Simulation summary

1. orthorhombic Al<sub>5</sub>O<sub>3</sub>N<sub>3</sub> (Pmm2): r²SCAN + spin-orbit coupling valence-band spin splitting Δ<sub>v</sub> 0.00 meV, conduction-band spin splitting 0.00 meV
2. monoclinic lithium lanthanum tetraphosphate (C2/c): r²SCAN + spin-orbit coupling valence-band spin splitting Δ<sub>v</sub> 0.00 meV, spin-splitting parameter α of the valence band 0.00 eV Å, conduction-band spin splitting 0.00 meV, k-linear conduction-band spin-splitting coefficient 0.00 eV Å
3. Rb5SbS4Br2 (Amm2): r²SCAN + spin-orbit coupling valence-band spin splitting Δ<sub>v</sub> 2 meV, conduction-band spin splitting 0.00 meV
4. rhombohedral Ba<sub>2</sub>AcSbO<sub>6</sub> (R-3): r²SCAN + spin-orbit coupling valence-band spin splitting Δ<sub>v</sub> 0.00 meV, spin-splitting parameter α of the valence band 0.00 eV Å, conduction-band spin splitting 0.00 meV, k-linear conduction-band spin-splitting coefficient 0.00 eV Å
5. triclinic Hf<sub>2</sub>ON<sub>2</sub> (P1): r²SCAN + spin-orbit coupling valence-band spin splitting Δ<sub>v</sub> 23 meV, conduction-band spin splitting 0.00 meV, k-linear conduction-band spin-splitting coefficient 0.09 eV Å
6. monoclinic sodium silver beryllium fluoride (NaAgBe<sub>2</sub>F<sub>6</sub>) (C2/c): r²SCAN + spin-orbit coupling valence-band spin splitting Δ<sub>v</sub> 0.00 meV, spin-splitting parameter α of the valence band 0.00 eV Å, conduction-band spin splitting 0.00 meV, k-linear conduction-band spin-splitting coefficient 0.00 eV Å
7. monoclinic cesium potassium tin oxide (CsKSnO<sub>3</sub>) (C2/c): r²SCAN + spin-orbit coupling valence-band spin splitting Δ<sub>v</sub> 0.00 meV, spin-splitting parameter α of the valence band 0.00 eV Å, conduction-band spin splitting 0.00 meV, k-linear conduction-band spin-splitting coefficient 0.00 eV Å
8. monoclinic CaTi<sub>2</sub>TeO<sub>8</sub> (C2/m): r²SCAN + spin-orbit coupling valence-band spin splitting Δ<sub>v</sub> 0.00 meV, spin-splitting parameter α of the valence band 0.00 eV Å, conduction-band spin splitting 0.00 meV, k-linear conduction-band spin-splitting coefficient 0.00 eV Å
9. K2Zn2TeO6 (C2/m): r²SCAN + spin-orbit coupling valence-band spin splitting Δ<sub>v</sub> 0.00 meV, spin-splitting parameter α of the valence band 0.00 eV Å, conduction-band spin splitting 0.00 meV, k-linear conduction-band spin-splitting coefficient 0.00 eV Å
10. orthorhombic silver zinc chloride (AgZn<sub>2</sub>Cl<sub>5</sub>) (Cmcm): r²SCAN + spin-orbit coupling valence-band spin splitting Δ<sub>v</sub> 0.00 meV, spin-splitting parameter α of the valence band 0.00 eV Å, conduction-band spin splitting 0.00 meV, k-linear conduction-band spin-splitting coefficient 0.00 eV Å
11. C2H2N6 (P21/c): r²SCAN + spin-orbit coupling valence-band spin splitting Δ<sub>v</sub> 0.00 meV, spin-splitting parameter α of the valence band 0.00 eV Å, conduction-band spin splitting 0.00 meV, k-linear conduction-band spin-splitting coefficient 0.00 eV Å
12. trigonal potassium copper rhenium oxide (KCuRe<sub>2</sub>O<sub>8</sub>) (P-3): r²SCAN + spin-orbit coupling valence-band spin splitting Δ<sub>v</sub> 0.00 meV, spin-splitting parameter α of the valence band 0.00 eV Å, conduction-band spin splitting 0.00 meV, k-linear conduction-band spin-splitting coefficient 0.00 eV Å